Computed values

Crystal  Symmetry  Functional  Volume [A^3/atom]
GaAlSb2  I-42d, #122  PET-MAD-S 1.6 (machine-learned potential)  29.2